Simulation summary

- full-Heusler Co2VSi: DFT (r2SCAN) highest phonon frequency 389 cm-1, mean phonon frequency 245 cm-1, Debye temperature of the mean phonon frequency 470 K, widest phonon gap 15 cm-1, zero point energy 45.5 meV/atom, isochoric specific heat at 298 K 0.448 J/(g K)
- CaSbTe2F (P4/nmm): r2SCAN+rVV10 (remark: has imaginary modes; may be too low, without LO-TO splitting) highest phonon frequency 308 cm-1
- CaAgFeF6 (P42nm): r2SCAN+U highest phonon frequency 550 cm-1
- orthorhombic K(NH3)2NH2 (C2221, orthorhombic): r2SCAN+rVV10 highest phonon frequency 3476 cm-1, highest longitudinal phonon frequency at gamma 3476 cm-1, mean phonon frequency 1209 cm-1, Debye temperature of the mean phonon frequency 2319 K, widest phonon gap 1474 cm-1, zero point energy 224.9 meV/atom
- CuNi2TeO6 (P1): r2SCAN+U highest phonon frequency 719 cm-1, highest longitudinal phonon frequency at gamma 719 cm-1, mean phonon frequency 363 cm-1, Debye temperature of the mean phonon frequency 697 K, widest phonon gap 13 cm-1, zero point energy 67.6 meV/atom
- monoclinic BiAlSe (P21/m, monoclinic): r2SCAN+rVV10 highest phonon frequency 391 cm-1, mean phonon frequency 164 cm-1, Debye temperature of the mean phonon frequency 315 K, widest phonon gap 64 cm-1, zero point energy 30.5 meV/atom, isochoric specific heat at 298 K 0.221 J/(g K)
- rhombohedral W7Mo (R-3m, rhombohedral): DFT (r2SCAN) highest phonon frequency 254 cm-1, mean phonon frequency 168 cm-1, Debye temperature of the mean phonon frequency 323 K, widest phonon gap 0 cm-1, zero point energy 31.3 meV/atom, isochoric specific heat at 298 K 0.136 J/(g K)
- trigonal BaGe4O9 (P321, trigonal): DFT (r2SCAN) highest phonon frequency 921 cm-1, mean phonon frequency 405 cm-1, Debye temperature of the mean phonon frequency 778 K, widest phonon gap 70 cm-1, zero point energy 75.4 meV/atom, isochoric specific heat at 298 K 0.437 J/(g K)
- orthorhombic Li4Ca(BO3)2 (Pnnm, orthorhombic): DFT (r2SCAN) highest phonon frequency 1394 cm-1, mean phonon frequency 504 cm-1, Debye temperature of the mean phonon frequency 967 K, widest phonon gap 277 cm-1, zero point energy 93.8 meV/atom, isochoric specific heat at 298 K 1.13 J/(g K)
- tetragonal SrVHO2 (P4/mmm, tetragonal): DFT (r2SCAN) highest phonon frequency 1810 cm-1, highest longitudinal phonon frequency at gamma 1624 cm-1, mean phonon frequency 455 cm-1, Debye temperature of the mean phonon frequency 873 K, widest phonon gap 583 cm-1, zero point energy 84.6 meV/atom
- AgCdInSe3 (Cm): r2SCAN+rVV10 (remark: may be too low, without LO-TO splitting) highest phonon frequency 236 cm-1
- YMnS3 (Pnma): DFT (r2SCAN) (remark: may be too low, without LO-TO splitting) highest phonon frequency 333 cm-1
- tetragonal GdCoSi (P4/nmm, tetragonal): DFT (r2SCAN) highest phonon frequency 372 cm-1, mean phonon frequency 214 cm-1, Debye temperature of the mean phonon frequency 411 K, widest phonon gap 66 cm-1, zero point energy 39.9 meV/atom, isochoric specific heat at 298 K 0.276 J/(g K)
- monoclinic Ag2CO3: DFT (r2SCAN) highest phonon frequency 1514 cm-1, mean phonon frequency 438 cm-1, Debye temperature of the mean phonon frequency 840 K, widest phonon gap 380 cm-1, zero point energy 81.4 meV/atom, isochoric specific heat at 298 K 0.384 J/(g K)
- Sr3TeO6 (P21/c): DFT (r2SCAN) highest phonon frequency 710 cm-1, highest longitudinal phonon frequency at gamma 710 cm-1, mean phonon frequency 313 cm-1, Debye temperature of the mean phonon frequency 600 K, widest phonon gap 93 cm-1, zero point energy 58.1 meV/atom
- orthorhombic K2Zn2Be2Si3O11 (Imma, orthorhombic): DFT (r2SCAN) highest phonon frequency 1158 cm-1, highest longitudinal phonon frequency at gamma 1145 cm-1, mean phonon frequency 463 cm-1, Debye temperature of the mean phonon frequency 889 K, widest phonon gap 25 cm-1, zero point energy 86.2 meV/atom